Al<sub>2</sub>B<sub>2</sub>GaP<sub>5</sub> [Cm, No. 8] was studied in AM05, where its energy of mixing from Al3B2P5 and Ga3B2P5 in the Imm2 structure equals -1.142 meV/atom.